Calculations on a free-standing (001) slab of antipolar orthorhombic (Pbca) ZrO2 with 6 cation layers (Miller indices based on a 10.1 × 5.3 × 5.1 Å unit cell, unpassivated, 1 Sr_Zr + 1 V_O per 53 Å² cell, Sr in the first subsurface cation layer) with r2SCAN+rVV10 (remark: not checked against measurements; includes a lasting rearrangement of the host) yield an avg. effective CN of Sr of 7.3, an avg. bond length (Sr) of 2.506 Å, an average atoms-in-molecules (AIM) charge on strontium of 1.60 e, a min. V_O–Sr spacing of 1.69 Å and a change in bond vectors far from the dopant atoms (mean) of 0.04 Å.